{"formula": "C₂₈H₂₈P₆", "sg": "P1̄", "xc": "r²SCAN+rVV10", "effective electron mass at 9° to the c direction [m0]": 1.2, "conduction-band effective mass at 3° to the b direction [m0]": 2.3, "electron effective mass at 4° from the normal to the bc plane [m0]": 8.9}
{"formula": "Pt3B", "sg": "Imm2", "xc": "r2SCAN", "ρ × λ (worst axis) [×10⁻¹⁶ Ω m²]": 11.0}
{"formula": "HfTi3N2", "sg": "P-3m1", "xc": "r2SCAN", "lightness in the CIE L*a*b* color space": 75, "a* (CIELAB colour)": -1, "b* coordinate in CIELAB colour space": 4, "C*_ab": 4}
{"formula": "Cs2CuBr3", "sg": "C2/c", "xc": "r²SCAN+rVV10", "mean Bader basin volume V_Bader of Cs [Å^3]": 38.3, "mean Bader basin volume V_Bader of Cu [Å^3]": 17.3, "mean Bader basin volume V_Bader of Br [Å^3]": 39.8}